{"compound": "CsBiO2", "space_group": "R-3", "method": "r2SCAN+rVV10", "mass per unit volume [g/cm³]": 6.60, "energy above the convex hull of competing phases [meV/atom]": 84, "cohesive energy of the solid [eV per atom]": 3.68}